Simulation summary

## the reaction Al(CH2CHCH2)(CH3)* → Al(CH3)* + CH2CHCH2* on Al/Rh-terminated RhAl(110)
RPBE//rev-vdW-DF2 results
intrinsic activation energy of the surface step, from the adsorbed reactant: 0.15 eV

## reaction Al(C2H5)2(acac)* → Al(C2H5)(acac)* + C2H5* on Al/Ir-terminated IrAl(110), acac: acetylacetonate
RPBE//rev-vdW-DF2 results
remark: a bond is so stretched that an adsorbate may be little more than its pieces; the reactant is unbound in this method, so this means little
intrinsic activation energy of the surface step, from the adsorbed reactant: 0.25 eV

## surface reaction CH3O_ads → CH3_ads + O_ads on single-crystal Rh(211)
r2SCAN+rVV10//rev-vdW-DF2 results
remark: the same calculation in rev-vdW-DF2 missed its lab check; the slab's lower magnetic state isn't used
intrinsic activation energy of the surface step, from the adsorbed reactant: 1.56 eV

## the reaction Mo(PhEt)2* → Mo(PhEt)* + PhEt* on Mo(110) precovered with 9.1 H per nm², 1.75 nm² cell, PhEt: ethylbenzene
r2SCAN+rVV10//rev-vdW-DF2 results
remark: the same calculation in rev-vdW-DF2 missed its lab check on clean surfaces' barriers; the path may rise further; only an estimate, as no saddle converged
intrinsic activation energy of the surface step, from the adsorbed reactant: 1.06 eV

## reaction dmbd* → CH3C(CH)C(CH2)CH3* + H* on Ru(0001), dmbd: 2,3-dimethylbutadiene
rev-vdW-DF2 results
remark: this method missed its lab check
intrinsic activation energy of the surface step, from the adsorbed reactant: 0.22 eV
energy of the activated complex relative to the reactant in the gas phase: -2.32 eV

## the reaction CHNH* → CNH* + H* on N/Ti-terminated TiN(100)
RPBE//rev-vdW-DF2 results
intrinsic activation energy of the surface step, from the adsorbed reactant: 1.62 eV

## reaction Ru(acac)* → Ru* + acac* on Ru/Si-terminated CsCl-type RuSi(110), acac: acetylacetonate
r2SCAN+rVV10//rev-vdW-DF2 results
remark: the same calculation in rev-vdW-DF2 missed its lab check
intrinsic activation energy of the surface step, from the adsorbed reactant: 1.03 eV

## conversion of cyclo[CH(SiI3)CHCHCHCH]* to cyclo[CH(SiI2)CHCHCHCH]* + I* over Si-terminated t-MoSi2(112) (t = tetragonal)
RPBE//rev-vdW-DF2 results
remark: the barrier may be too low, as DFT didn't follow the whole path
intrinsic activation energy of the surface step, from the adsorbed reactant: 0.53 eV
energy of the activated complex relative to the reactant in the gas phase: -0.03 eV

## reaction CuO(dmap)* → Cu(dmap)* + O* on Cu(111), dmap: 1-dimethylamino-2-propoxide
RPBE//rev-vdW-DF2 results
remark: the saddle has no imaginary mode on a rigid slab
intrinsic activation energy of the surface step, from the adsorbed reactant: 0.16 eV

## reaction cyclo[CH2CH2CH2CH2CH2]* → cyclo[CH2CH2CH2CH2CH]* + H* on Mo/N-terminated β-Mo2N(001)
optB88-vdW//rev-vdW-DF2 results
remark: the same calculation in rev-vdW-DF2 missed its lab check
intrinsic activation energy of the surface step, from the adsorbed reactant: 0.78 eV
energy of the activated complex relative to the reactant in the gas phase: 0.05 eV

## SiCl2F2(ads) → SiClF2(ads) + Cl(ads) on Si-terminated RhSi(011) (MnP type, axes b < a < c)
RPBE//rev-vdW-DF2 results
remark: the reactant is unbound in this method, so this means little
intrinsic activation energy of the surface step, from the adsorbed reactant: 1.02 eV

## surface reaction CH3CH2I_ads → CH2CH2I_ads + H_ads on single-crystal W(110)
rev-vdW-DF2 results
remark: this method missed its lab check; further bonds break past the saddle
intrinsic activation energy of the surface step, from the adsorbed reactant: 0.09 eV
energy of the activated complex relative to the reactant in the gas phase: -1.26 eV

## dissociation of adsorbed B2 into 2 B adatoms on the Al-terminated RuAl(100) surface
optB88-vdW//rev-vdW-DF2 results
remark: the same calculation in rev-vdW-DF2 missed its lab check; the saddle has no imaginary mode on a rigid slab; the top lies below the separated reactants or products
intrinsic activation energy of the surface step, from the adsorbed reactant: 1.23 eV

## the reaction Ta(CH3)4Cl* → Ta(CH3)3Cl* + CH3* on Al-terminated Al3Ta(110)
RPBE//rev-vdW-DF2 results
remark: the barrier may be too low, as DFT didn't follow the whole path; the top lies below the separated reactants or products
intrinsic activation energy of the surface step, from the adsorbed reactant: -0.01 eV

## the reaction cyclo[CH(SiI)CHCHCHCH]* → cyclo[CH(Si)CHCHCHCH]* + I* on Ni/Si-terminated NiSi(111)
rev-vdW-DF2 results
remark: this method missed its lab check; the surface itself rearranges
intrinsic activation energy of the surface step, from the adsorbed reactant: 0.22 eV

## the reaction CH3CH(CH3)O* → CH3C(CH3)O* + H* on Si-terminated C54-TiSi2(111)
RPBE//rev-vdW-DF2 results
intrinsic activation energy of the surface step, from the adsorbed reactant: 1.28 eV

## CHNH2(ads) → CHNH(ads) + H(ads) on NiAl(110) with mixed Al/Ni termination
optB88-vdW//rev-vdW-DF2 results
remark: the same calculation in rev-vdW-DF2 missed its lab check
intrinsic activation energy of the surface step, from the adsorbed reactant: 1.04 eV

## splitting of chemisorbed AlClI2 into adsorbed AlClI and an iodine adatom on Al-terminated θ-CuAl2(001)
rev-vdW-DF2 results
remark: this method missed its lab check
intrinsic activation energy of the surface step, from the adsorbed reactant: 0.18 eV
energy of the activated complex relative to the reactant in the gas phase: -1.93 eV

## the reaction PF2O* → PFO* + F* on Ir(111)
RPBE//rev-vdW-DF2 results
intrinsic activation energy of the surface step, from the adsorbed reactant: 1.52 eV

## transfer of one H atom from adsorbed cyclo[CH(SiH3)CHCHCHCH] to the surface, giving cyclo[CH(SiH2)CHCHCHCH]*, on the silicon-terminated (110) facet of Mo3Si
rev-vdW-DF2 results
remark: this method missed its lab check; the top lies below the separated reactants or products
intrinsic activation energy of the surface step, from the adsorbed reactant: 0.12 eV
energy of the activated complex relative to the reactant in the gas phase: -1.91 eV

## the reaction CH3NHCHCH2* → CH3NHCHCH* + H* on Co/Si-terminated CoSi(100)
r2SCAN+rVV10//rev-vdW-DF2 results
remark: the same calculation in rev-vdW-DF2 missed its lab check; the slab's lower magnetic state isn't used
intrinsic activation energy of the surface step, from the adsorbed reactant: 1.05 eV
energy of the activated complex relative to the reactant in the gas phase: -0.98 eV

## surface reaction CH3NH(a) → CH2NH(a) + H(a) on the N termination of ε-TaN(10-11)
r2SCAN+rVV10//rev-vdW-DF2 results
remark: the same calculation in rev-vdW-DF2 missed its lab check
intrinsic activation energy of the surface step, from the adsorbed reactant: 0.99 eV

## reaction ZrCl2* → ZrCl* + Cl* on Si-terminated ZrSi2(021) (axes c < a < b)
optB88-vdW//rev-vdW-DF2 results
remark: the same calculation in rev-vdW-DF2 missed its lab check; the barrier may be too low, as DFT didn't follow the whole path
intrinsic activation energy of the surface step, from the adsorbed reactant: 0.85 eV

## reaction SiClF2(a) → SiClF(a) + F(a) on PtSi(011), Si termination, b < a < c axis convention
optB88-vdW//rev-vdW-DF2 results
remark: the same calculation in rev-vdW-DF2 missed its lab check
intrinsic activation energy of the surface step, from the adsorbed reactant: 0.65 eV

## dissociation of adsorbed SiH2CH3 into adsorbed CH3 and SiH2 on the Si-terminated NbSi2(10-12) surface
RPBE//rev-vdW-DF2 results
intrinsic activation energy of the surface step, from the adsorbed reactant: 1.19 eV

## the reaction Al(MeCp)Cl* → AlCl* + (MeCp)* on Al/Sc-terminated Al3Sc(111)
r2SCAN+rVV10//rev-vdW-DF2 results
remark: the same calculation in rev-vdW-DF2 missed its lab check; the saddle is mainly another motion than the bond's breaking
intrinsic activation energy of the surface step, from the adsorbed reactant: 0.27 eV

## surface decomposition of CH2C(CH2)NH2* to CH2C(CH2)NH* + H* on the Si termination of NiSi2(111)
RPBE//rev-vdW-DF2 results
intrinsic activation energy of the surface step, from the adsorbed reactant: 0.78 eV

## CH3O(ads) → CH3(ads) + O(ads) on CoAl(110) with mixed Al/Co termination
rev-vdW-DF2 results
remark: this method missed its lab check
intrinsic activation energy of the surface step, from the adsorbed reactant: 1.43 eV

## Cl transfer from adsorbed cyclo[CH(SiCl2)CHCHCHCH] to the Si-terminated IrSi(011) surface (indexed with b < a < c) to form adsorbed cyclo[CH(SiCl)CHCHCHCH]
optB88-vdW//rev-vdW-DF2 results
remark: the same calculation in rev-vdW-DF2 missed its lab check
intrinsic activation energy of the surface step, from the adsorbed reactant: 0.46 eV

## surface reaction CH3C(CH)NH2_ads → CH3C(C)NH2_ads + H_ads on single-crystal Co(0001)
rev-vdW-DF2 results
remark: this method missed its lab check
intrinsic activation energy of the surface step, from the adsorbed reactant: 0.45 eV

## dissociation of adsorbed AlH2(Me-amd) into adsorbed AlH2 and adsorbed Me-amd on Ni(111), Me-amd: N,N'-dimethylacetamidinate
RPBE//rev-vdW-DF2 results
remark: a reactant or product has no intact minimum; further bonds break past the saddle
intrinsic activation energy of the surface step, from the adsorbed reactant: 1.26 eV
energy of the activated complex relative to the reactant in the gas phase: 0.57 eV